Calculated properties

* MnPt2Au (P4/mmm): r2SCAN + spin-orbit coupling magnetic anisotropy field 13 T
* IrNi3 (I4/mmm): r2SCAN + spin-orbit coupling magnetic anisotropy field 49 T
* Fe5Ni6Rh (Cmmm): r2SCAN + spin-orbit coupling magnetic anisotropy field 0.16 T
* Th2Fe17H3 (R-3m): r2SCAN + spin-orbit coupling magnetic anisotropy field 11 T
* Ni3Pt (Pmmn): r2SCAN + spin-orbit coupling magnetic anisotropy field 16 T
* GeMn2 (P-62m): r2SCAN + spin-orbit coupling magnetic anisotropy field 0.16 T
* FeCo2Ni3 (P21/m): r2SCAN + spin-orbit coupling magnetic anisotropy field 1.7 T
* CoFeRuV (Pmmm): r2SCAN + spin-orbit coupling magnetic anisotropy field 1.6 T
* Co16VY2 (R3m): r2SCAN + spin-orbit coupling magnetic anisotropy field 1.2 T
* CoFe3 (Imma): r2SCAN + spin-orbit coupling magnetic anisotropy field 0.18 T
* IrNi5 (Cmmm): r2SCAN + spin-orbit coupling magnetic anisotropy field 17 T